With optB88-vdW, we obtain for Na substituting for Nb (site 2 of 2) in monoclinic NbTe2 (space group C2/m) (1 in 9) a density of states within about 0.4 eV of the Fermi energy of 0.512 states/eV per atom. Calculations on Ti-site Li in A15 IrTi3 (1 out of 24) with DFT-PBEsol yield a substitutional energy of 1.41 eV. With MEAM (force field), we obtain for NiAl5 (space group P-3m1) an atomic volume of 15.3 Å³ per atom. Calculations on a neutral Rb vacancy in RbHS (space group Cmcm) (24-atom cell, from the pure elements) with optB88-vdW (remark: doubtful: it includes the strain energy of another functional's geometry) yield a formation enthalpy of 4.05 eV. Calculations on the (111) surface of Cs2CeI6 (space group Fm-3m) (6.8 Å film) with hybrid DFT (HSE06) yield a valence band maximum below the vacuum level of 6.50 eV. Calculations on the (100) surface of tetragonal PtCoSr2O6 (space group #87) (5.2 Å thick film) with hybrid DFT (HSE06) (remark: doubtful) yield a computed bandgap of 0.99 eV. With DFT-PBEsol, we obtain for F-site S in scheelite-type BiLiF4 (1 out of 16) a total spin magnetic moment of the cell of 1 Bohr magnetons and a maximum site-projected spin moment of 0.654 Bohr magnetons. With DFT (r2SCAN), we obtain for monoclinic Co4Cr3MnGe4 (space group #12) a formation enthalpy of -0.10 eV/atom. With r2SCAN+rVV10, we obtain for the (100) surface of orthorhombic AlScGe (space group #63) (9.8 Å thick film) a work function of 3.97 eV. Calculations on β-bismuth tetratitanate with r2SCAN+rVV10 yield a computed largest gap near E_F of 2.485 eV and a computed E_gap (HOMO-LUMO) of 2.485 eV. When Bi2Ti4O11 (monoclinic, C2/c) is measured, the optical gap is 3.24 eV (powder, UV-Vis diffuse reflectance). With N12, we obtain for the (100) surface of monoclinic MoTa2 (space group #12) (16.0 Å thick film) a density of states within about 0.2 eV of the Fermi energy of 1.074 states/eV per atom. Calculations on tetragonal silver zinc phosphate (AgZnPO4) (space group #82) with WC yield a B_0 of 85 GPa. With DFT-PBEsol, we obtain for a neutral Fe vacancy in monoclinic FeRuSr2O6 (space group #12) (pure-element reservoirs, 40-atom supercell) (remark: doubtful) a formation enthalpy of 3.42 eV. Calculations on Sn substituting for P in RbPS3 (space group Immm) (1 in 8) with HLE17 yield a maximum site-projected spin moment of 0.152 Bohr magnetons. Calculations on tetragonal FeK2GeTe4 (space group #121) with MS-PBEl yield a computed largest gap near E_F of 0.283 eV and a computed E_gap (HOMO-LUMO) of 0.283 eV. With hybrid DFT (HSE06), we obtain for Zn4Ga (space group C2/m) a computed bandgap of 0.00 eV.